Compound  Symmetry  Theory  net magnetic moment μ [Bohr magnetons per atom]
Hf3Ir2Y  Fmm2  DFT (r2SCAN)  0.00